{"formula": "clean, unfunctionalized surface of amorphous HfO2", "case": "reaction [C4H9S]* + Hf(NMe2)4 → NMe2* + [C4H9S]Hf(NMe2)3 (Hf(NMe2)4 = tetrakis(dimethylamido)hafnium) at a full inhibitor layer of butanethiol (bound by BuSH → C4H9S* + H*; 0.8 per nm²), 1.19 nm² supercell", "xc": "rev-vdW-DF2//r²SCAN+rVV10", "remark": "not checked against measurements; one patch of a glass that a learned potential made", "ΔE, separated reactants → separated products [eV]": 0.18}
{"formula": "bare c-TaN(100) (distorted)", "case": "reaction HfCp(OMe)3 → Hf(C5H5)(OMe)2* + OMe* (HfCp(OMe)3 = (cyclopentadienyl)trimethoxohafnium), 1.54 nm² supercell", "xc": "rev-vdW-DF2//r²SCAN+rVV10", "remark": "not checked against measurements; a structure isn't fully relaxed; its electronic state is in doubt; the ideal slab's distortion is peculiar to this cell", "reaction energy with the products still adsorbed and the surface annealed, referenced to the separated reactants [eV]": -2.91}
{"formula": "a-SiO2 with an OH site density of 4.1 sites/nm²", "case": "reaction O-[C3H9Si]* + Mn(iPr-amd)2 → O-Mn(iPr-amd)* + [C3H9Si]iPr-amd (Mn(iPr-amd)2 = bis(N,N'-diisopropylacetamidinato)manganese) at a full inhibitor layer of (dimethylamino)trimethylsilane (bound by SiMe3(NMe2) + H* → SiC3H9* + C2H7N; 2.8 per nm²), 1.45 nm² supercell", "xc": "r²SCAN+rVV10", "remark": "not checked against measurements; one patch of a glass that a learned potential made; the slab has a lower form", "reaction energy from the separated reactants to the adsorbed products [eV]": 1.20, "ΔE, separated reactants → separated products [eV]": 0.66}
{"formula": "OH-terminated wurtzite ZnO(0001) with a bridging hydroxyl density of 5.6 nm⁻²", "case": "reaction HfCl4 → HfCl3* + Cl* at a full inhibitor layer of butanethiol (bound by BuSH + OH* → C4H9S* + H2O; 5.5 per nm²), less one molecule per cell,, 1.44 nm² supercell", "xc": "optB88-vdW//r²SCAN+rVV10", "remark": "not checked against measurements; in the adsorbed product the ligand only bridges to the surface; other bonds change too; the polar slab has an unscreened field", "reaction energy from the separated reactants to the adsorbed products [eV]": -1.22}
{"formula": "OH-terminated disordered RuO2 layer on Ru(0001) at 3.8 OH/nm², modelling native ruthenium oxide", "case": "reaction O-H* + HfCp2Cl2 → O-Hf(C5H5)2Cl* + HCl (HfCp2Cl2 = dichlorobis(cyclopentadienyl)hafnium), 1.57 nm² supercell", "xc": "rev-vdW-DF2//r²SCAN+rVV10", "remark": "not checked against measurements; its electronic state is in doubt; one patch of a glass that a learned potential made", "reaction energy from the separated reactants to the adsorbed products [eV]": -0.80, "ΔE, separated reactants → separated products [eV]": -0.29, "byproduct desorption energy, E_des [eV]": 0.51}
{"formula": "clean Mo(110) surface", "case": "reaction C4H10N* + H2 → BuNH2 + H* at a full inhibitor layer of butylamine (bound by BuNH2 → C4H10N* + ½ H2; 5.9 per nm²), 1.54 nm² supercell", "xc": "rev-vdW-DF2//r²SCAN+rVV10", "remark": "r2SCAN+rVV10 missed its lab check on layers' densities and losses", "reaction energy from the separated reactants to the adsorbed products [eV]": -0.21, "ΔE, separated reactants → separated products [eV]": 0.84, "byproduct desorption energy, E_des [eV]": 1.06}
{"formula": "clean Ta(110) surface", "case": "reaction RuO4 → Ru* + O* + O* + O* + O* (in which further bonds part too), 1.23 nm² supercell", "xc": "rev-vdW-DF2//r²SCAN+rVV10", "remark": "not checked against measurements; other bonds change too", "reaction energy from the separated reactants to the adsorbed products [eV]": -15.48}
{"formula": "a-Al2O3 with an OH site density of 7.2 sites/nm²", "case": "reaction O-H* + MoCl5 → O-MoCl4* + HCl at a full inhibitor layer of 1,2-ethanedithiol (bound by ethanedithiol + OH* → C2H5S2* + H2O; 2.7 per nm²), 1.11 nm² supercell", "xc": "optB88-vdW//r²SCAN+rVV10", "remark": "not checked against measurements; one patch of a glass that a learned potential made; the slab has a lower form", "reaction energy from the separated reactants to the adsorbed products [eV]": 0.02}
{"formula": "hydroxylated hexagonal La2O3(0001) slab with a surface OH concentration of 10.0 nm⁻²", "case": "reaction [C6H6N]* + HfCl4 → Cl* + [C6H6N]HfCl3 at a full inhibitor layer of aniline (bound by aniline + OH* → C6H6N* + H2O; 3.3 per nm²), 1.20 nm² supercell", "xc": "r²SCAN+rVV10", "remark": "not checked against measurements; in the adsorbed product the ligand only bridges to the surface; other bonds change too; the slab has a lower form; the surface has many forms, and lower ones may exist", "reaction energy from the separated reactants to the adsorbed products [eV]": -1.23}
{"formula": "amorphous MoO3 slab with a surface OH density of 4.1 per nm², modeling the native oxide on molybdenum", "case": "reaction Hf(NMe2)4 → Hf(NMe2)3* + NMe2* (Hf(NMe2)4 = tetrakis(dimethylamido)hafnium) at a full inhibitor layer of pyridine (bound by pyridine → C5H4N* + H*; 2.0 per nm²), 1.46 nm² supercell", "xc": "rev-vdW-DF2//r²SCAN+rVV10", "remark": "not checked against measurements; a structure isn't fully relaxed; a surface atom is drawn up, over an unknown barrier; one patch of a glass that a learned potential made", "reaction energy from the separated reactants to the adsorbed products [eV]": -1.53}
{"formula": "Ge(100)-(2×1), with one H on each dimer atom", "case": "reaction Ge-H* + SiCl4 → Ge-Cl* + SiHCl3, 1.28 nm² cell", "xc": "optB88-vdW//r²SCAN+rVV10", "remark": "not checked against measurements", "reaction energy from the separated reactants to the adsorbed products [eV]": -0.40, "ΔE, separated reactants → separated products [eV]": -0.05, "byproduct desorption energy, E_des [eV]": 0.35}
{"formula": "clean Cu(111) surface", "case": "reaction HfCl4 → HfCl4* (between the inhibitors) at a full inhibitor layer of phenylphosphonic acid (bound by PhPO3H2 → PC6H6O3* + ½ H2; 4.7 per nm²), less one molecule per cell,, 1.48 nm² supercell", "xc": "rev-vdW-DF2//r²SCAN+rVV10", "remark": "not checked against measurements; the inhibitors move aside, over an unknown barrier", "reaction energy from the separated reactants to the adsorbed products [eV]": -1.71}
{"formula": "bare Ru(0001)", "case": "reaction Hf(MeCp)2Me2 → Hf(MeCp)Me2* + MeCp* (Hf(MeCp)2Me2 = dimethylbis(methylcyclopentadienyl)hafnium) at a full inhibitor layer of aniline (bound by aniline → C6H6N* + ½ H2; 1.9 per nm²), less one molecule per cell,, 1.57 nm² cell", "xc": "optB88-vdW//r²SCAN+rVV10", "remark": "not checked against measurements; other bonds change too", "reaction energy from the separated reactants to the adsorbed products [eV]": -1.72}
{"formula": "clean Pt(111) surface", "case": "reaction [C4H9O3P]H* + MoO2Cl2 → [C4H9O3P]MoO2Cl* + HCl at a full inhibitor layer of butylphosphonic acid (bound by BuPO3H2 → PC4H10O3* + ½ H2; 4.8 per nm²), 1.67 nm² supercell", "xc": "optB88-vdW//r²SCAN+rVV10", "remark": "not checked against measurements; a chelated product may be lower", "reaction energy from the separated reactants to the adsorbed products [eV]": 0.09, "ΔE, separated reactants → separated products [eV]": 0.39}
{"formula": "Cu2O(100) with 5.6 bridging OH per nm² (a model of copper's native oxide), carrying the product of CoCp(CO)2 → C7H4CoO2* + H* (by C-H scission)", "case": "reaction Co(CO)2(C5H4)* + H2 → Co(CO)(C5H4)(H2)* + CO (with the co-reactant's H-H bond parted), 1.43 nm² supercell", "xc": "r²SCAN+rVV10", "remark": "not checked against measurements; the precursor's own reaction is doubtful", "reaction energy from the separated reactants to the adsorbed products [eV]": 0.76, "ΔE, separated reactants → separated products [eV]": 1.02, "reaction energy between isolated reactants and isolated products, surface annealed [eV]": 0.90, "byproduct desorption energy, E_des [eV]": 0.26}
{"formula": "clean (100) surface of TiN", "case": "reaction Mn(iPr-amd)2 → Mn(iPr-amd)* + iPr-amd* (Mn(iPr-amd)2 = bis(N,N'-diisopropylacetamidinato)manganese), 1.78 nm² supercell", "xc": "r²SCAN+rVV10", "remark": "not checked against measurements", "reaction energy from the separated reactants to the adsorbed products [eV]": -2.55}
{"formula": "(0001) face of 4H-SiC with a single hydrogen atom on every outermost silicon", "case": "reaction Si-H* + Hf(MeCp)2Me(OMe) → Si-Hf(MeCp)2(OMe)* + CH4 (Hf(MeCp)2Me(OMe) = methoxo(methyl)bis(methylcyclopentadienyl)hafnium), 0.98 nm² supercell", "xc": "HSE06-D3(BJ)//r²SCAN+rVV10 with a ωB97M-V cluster correction", "remark": "not checked against measurements; on the hexagonally stacked one of this polytype's two terraces", "reaction energy from the separated reactants to the adsorbed products [eV]": -0.05, "ΔE, separated reactants → separated products [eV]": 0.15, "byproduct desorption energy, E_des [eV]": 0.21}
{"formula": "dimerized Si(100)-(2×1) slab bearing one OH per dimer along one side of the row and one H per dimer along the other", "case": "reaction O-H* + Ru(tmm)(CO)3 → O-Ru(CO)3(tmm·H)* (Ru(tmm)(CO)3 = tricarbonyl(trimethylenemethane)ruthenium), 1.18 nm² supercell", "xc": "rev-vdW-DF2//r²SCAN+rVV10", "remark": "not checked against measurements", "reaction energy from the separated reactants to the adsorbed products [eV]": -0.48}
{"formula": "clean W(110) surface", "case": "reaction C8H20NSi* + H2O → SiMe2(nBu)(NMe2) + OH* at a full inhibitor layer of butyl(dimethylamino)dimethylsilane (bound by SiMe2(nBu)(NMe2) → SiC8H20N* + ½ H2; 2.0 per nm²), 1.48 nm² supercell", "xc": "r²SCAN+rVV10", "remark": "this method missed its lab check on layers' densities and losses", "reaction energy from the separated reactants to the adsorbed products [eV]": -0.93, "ΔE, separated reactants → separated products [eV]": 0.21, "byproduct desorption energy, E_des [eV]": 1.14}
{"formula": "clean (100) surface of TiC", "case": "reaction Mo(CO)6 → Mo(CO)5* + CO*, 1.21 nm² supercell", "xc": "rev-vdW-DF2//r²SCAN+rVV10", "remark": "not checked against measurements", "reaction energy with the products still adsorbed and the surface annealed, referenced to the separated reactants [eV]": -1.36}
{"formula": "amorphous Ta2O5 with 4.7 OH/nm² after O-H* + Ru(cymene)(chd) → O-Ru(cymene)(chd·H)*", "case": "reaction Ru(cymene)(chd·H)* + H2 → RuH(cymene)* + chd·H2, 1.27 nm² supercell", "xc": "rev-vdW-DF2//r²SCAN+rVV10", "remark": "not checked against measurements; one patch of a glass that a learned potential made; other bonds change too; the slab has a lower form", "reaction energy from the separated reactants to the adsorbed products [eV]": 0.45, "ΔE, separated reactants → separated products [eV]": 0.46, "byproduct desorption energy, E_des [eV]": 0.01}
{"formula": "a-Si3N4 with 4.3 NH2/nm² and 4.3 NH/nm²", "case": "reaction Ru(tmm)(CO)3 → Ru(tmm)(CO)2* + CO (Ru(tmm)(CO)3 = tricarbonyl(trimethylenemethane)ruthenium) at a full inhibitor layer of pinacolborane (bound by HBpin + H* → BC6H12O2* + H2; 1.7 per nm²), 1.16 nm² supercell", "xc": "optB88-vdW//r²SCAN+rVV10", "remark": "not checked against measurements; a spectator ligand has slipped on or left its metal; its edge-sharing tetrahedra may be unusually reactive; one patch of a glass that a learned potential made; the slab has a lower form", "reaction energy from the separated reactants to the adsorbed products [eV]": 1.39, "ΔE, separated reactants → separated products [eV]": 1.68}
{"formula": "bare NiSi(010), in the setting Pnma, whose b is the shortest axis", "case": "reaction Ru(EtCp)2 → C14H17Ru* + H* (by C-H scission; Ru(EtCp)2 = bis(ethylcyclopentadienyl)ruthenium), 1.13 nm² cell", "xc": "rev-vdW-DF2//r²SCAN+rVV10", "remark": "not checked against measurements; the slab has a lower form", "reaction energy from the separated reactants to the adsorbed products [eV]": -1.51}
{"formula": "wurtzite-type CoO(0001) surface with a bridging OH coverage of 5.7 nm⁻² (model of the native oxide of Co)", "case": "reaction MoO2Cl2 → MoO2Cl* + Cl* at a full inhibitor layer of aniline (bound by aniline + OH* → C6H6N* + H2O; 3.6 per nm²), less one molecule per cell,, 1.40 nm² supercell", "xc": "optB88-vdW//r²SCAN+rVV10", "remark": "not checked against measurements; other bonds change too; this method nearly closes the oxide's gap", "reaction energy from the separated reactants to the adsorbed products [eV]": -3.04}
{"formula": "hydroxylated monoclinic ZrO2(-111), with 4.5 bridging OH per nm², carrying the product of O-H* + Ru(cymene)(chd) → O-Ru(cymene)(chd·H)*", "case": "reaction Ru(cymene)(chd·H)* + H2 → RuH(cymene)* + chd·H2, 1.33 nm² supercell", "xc": "ωB97M-V//r²SCAN+rVV10", "remark": "not checked against measurements", "reaction energy from the separated reactants to the adsorbed products [eV]": 0.24, "ΔE, separated reactants → separated products [eV]": 1.33, "byproduct desorption energy, E_des [eV]": 1.09}
{"formula": "Co(0001) surface with a full monolayer of hydrogen adsorbed at fcc sites", "case": "reaction MoO2Cl2 → MoOCl2* + O*, 0.84 nm² supercell", "xc": "r²SCAN+rVV10", "remark": "not checked against measurements", "reaction energy from the separated reactants to the adsorbed products [eV]": 1.74}
{"formula": "clean CoSi2(111) whose top three atomic planes are Si, Co and Si, in that order", "case": "reaction Hf(NMe2)4 → C8H23HfN4* + H* (by C-H scission; Hf(NMe2)4 = tetrakis(dimethylamido)hafnium) at a full inhibitor layer of aniline (bound by aniline → C6H6N* + H*; 3.6 per nm²), less one molecule per cell,, 1.10 nm² supercell", "xc": "optB88-vdW//r²SCAN+rVV10", "remark": "not checked against measurements", "reaction energy from the separated reactants to the adsorbed products [eV]": -0.45}